{"formula": "orthorhombic InZr4Sc", "sg": "Cmmm, no. 65", "case": "(010) face, 7.1 Å thin film", "xc": "HISS", "computed band gap Eg [eV]": 0.00}